DFT results

[r²SCAN+rVV10] Mn1 O2 Rb1 [C2/m]: net moment = 0.00 μB/atom
[r²SCAN+U] Fe1 Ni1 O8 V2 [P1]: net moment = 0.00 μB/atom
[r²SCAN+U+rVV10] Br5 Mn4 N1 [P1]: net moment = 0.50 μB/atom
[r²SCAN+rVV10] K1 O2 Ta1 [R-3m]: net moment = 0.00 μB/atom
[DFT (r2SCAN)] Al1 Cr1 O7 V1 [P2_1]: net moment = 0.00 μB/atom
[DFT (r2SCAN)] Th2FeAl4Ge2 [I4/mmm]: net moment = 0.00 μB/atom
[DFT (PBE)] KFeAuAs2 [I-4m2]: net moment = 0.00 μB/atom
[r²SCANh] F1 Tl1 [P6_3/mmc]: net moment = 0.00 μB/atom
[DFT (r2SCAN)] Rh2 Sb2 Sr1 [I4/mmm]: net moment = 0.18 μB/atom
[DFT (PBE)] B1 Li1 Pt3 [P-62m]: net moment = 0.00 μB/atom
[DFT (PBE)] Ni1 O1 [P4_2/mmc]: net moment = 0.00 μB/atom
[DFT (r2SCAN)] O5 Tl4 W1 [I4]: net moment = 0.00 μB/atom